Y3Pt2Ni (110) [P4/mmm, #123], 12.1 Å thin film by r²SCAN => γ_surf 1.12 J/m2
WPd2 [Immm, #71] by HSE06 => theoretical electronic band gap 0.00 eV
C40 CrSi2 [P6_222, #180], Cu dopant on a Si site, site fraction 1/18 by r²SCAN => a 4.399 angstrom, c 6.269 angstrom, average of the 10 shortest interatomic distances from the doping site 2.498 angstrom, atomic volume change ΔΩ/Ω0 0.671 %
Mg2CrCo3S8 [R-3m, #166], Sn dopant on a Co site, site fraction 1/6 by r2SCAN+rVV10 (remark: not the ground state) => substitution energy 0.23 eV
GeSi5 [P21/m] by LDA (remark: doubtful: it includes the strain energy of another functional's geometry) => E_f 0.01 eV/atom
TiAl3-type TaPd3, vanadium dopant on a Pd site (site 1 of 2), site fraction 1/27 by r²SCAN => substitution energy 1.17 eV
Mg3CdZn2S6 [Cm, #8], neutral Mg vacancy (site 2 of 3), supercell size: 36 atoms, reference: pure elements by r2SCAN+D3(BJ)-ATM => defect formation enthalpy ΔHf 6.52 eV
ZrSi2C3 [Pmm2, #25], neutral C on the Si site (site 3 of 3), supercell size: 24 atoms by r2SCAN0 => theoretical largest gap near EF 1.348 eV, theoretical E_gap (HOMO-LUMO) 1.348 eV
RaMn2Bi2 [I4/mmm, #139] by r²SCAN (remark: doubtful: the average over energy may be far from the value at the Fermi level itself, and can even change the other way) => DOS within ~0.4 eV of EF 0.066 states/eV per atom
V3Rh2 [Fmmm, #69] by PBEsol => DOS within ~0.4 eV of EF 1.065 states/eV per atom
beta1-Cu3Al [Fm-3m] by vdW-DF2 => DOS within ~0.4 eV of EF 0.267 states/eV per atom
CaHfO3 [Imma, #74] by HSE06 => theoretical largest gap near EF 5.716 eV, theoretical E_gap (HOMO-LUMO) 5.716 eV
Sc2CoRuC4 [P-4m2, #115] by PBEsol => DOS within ~0.4 eV of EF 0.484 states/eV per atom, ΔH_mix relative to ScRuC2 (P4/nmm) and ScCoC2 (P4/nmm) -8.638 meV/atom
Cs2PdSb2 (010) [Cmcm, #63], 15.1 Å thin film by HISS => E_vac − E_VBM 2.66 eV
SrRu2Ge2 (001) [Fddd, #70], 9.7 Å thin film by PBEsol => γ_surf 2.23 J/m2
Li2WO4-IV (001), 12.5 Å thin film by LDA => electron affinity (EA) 3.66 eV
MgTaVO6 [Cm, #8] by PET-OMAD-S (machine-learned potential) (remark: doubtful: the cell and its end members may not have kept one structure) => ΔH_mix relative to MgV2O6 (C2/m) and MgTa2O6 (C2/m) 13.60 meV/atom
Mg6PtGa2 (10-10) [P-62m, #189], 13.4 Å thin film by BEEF-vdW (remark: doubtful) => DOS within ~0.2 eV of EF 0.350 states/eV per atom
AuCuIn4 [P4/mmm] by r²SCAN => bulk modulus 72 GPa
Ir2AuZn3 [P2/m] by TM => DOS within ~0.4 eV of EF 0.229 states/eV per atom
Ti3Co2Au3 [P-62m] by r²SCAN => a 6.837 angstrom, c 2.945 angstrom, ρ 11.87 g/cm3, mean nearest-neighbour (NN) spacing 2.577 angstrom, shortest nearest-neighbor distance 2.521 angstrom
MgSc5 [P-6m2, #187] by PBEsol => DOS within ~0.4 eV of EF 1.616 states/eV per atom
PbSn5Te6 [C2/m] by r²SCAN => V/N 32.8 Å3/atom
PVS4 [C2/m, #12], two-dimensional structure, 1-layer by HSE12s (remark: doubtful) => E_vac − E_VBM 6.59 eV
Mg4La2PtPd [Amm2, #38], Ba dopant on a La site (next to 10 Mg and 3 Pd), site fraction 1/6 by HSE06 => substitution energy 0.74 eV
Ba2SrAlO [P4/mmm, #123] by HISS => theoretical electronic band gap 0.00 eV
HfSn3O8 [Cm, #8], Sb dopant on a Sn site (site 1 of 3), site fraction 1/9 by r²SCAN => a 15.25 angstrom, unit-cell edge length b 3.212 angstrom, c 10.69 angstrom, average of the 6 shortest interatomic distances from the doping site 2.044 angstrom, atomic volume change ΔΩ/Ω0 1.272 %
Mo3Co [Pm-3n] by r²SCAN => DOS within ~0.4 eV of EF 0.871 states/eV per atom, spin polarization near the Fermi level -17.55 %, largest atomic spin magnetic moment 1.663 μ_B
Ti6N2O [P-31m] by WC => DOS within ~0.2 eV of EF 0.902 states/eV per atom
WSi (001) [P4/nmm, #129], 11.2 Å thin film by HSE06 => DOS within ~0.2 eV of EF 0.707 states/eV per atom
Ta2Mo2CN3 [P3m1] by PET-OMat-S (machine-learned potential) => bulk modulus 321 GPa
Ta4N5 [I4/m], Y substituting for Ta, 1 in 16 by MACE-MPA-0 (machine-learned potential) => substitution energy -0.74 eV